Within HSE06, rhombohedral ordered Mg0.2Zn0.8Se0.4Te0.6 (R3m) (+2% strain along [1-100], no Poisson relaxation) is found to have a calculated band gap Eg of 1.47 eV. Within HSE06, CdB2PbO6 (R-3) (-1.2% biaxial strain in the (10-10) plane) is found to have a calculated Eg (direct) of 3.441 eV. orthorhombic YRh2Al2 (Fmmm) was studied in HISS, where its V/N equals 17.6 Å^3/atom. tetragonal WCo3Al2 (P4/mmm) was studied in EAM (force field) (remark: doubtful: it relaxed to a cell whose proportions differ from the given one's by over 8%), where its V/N equals 13.9 Å^3/atom.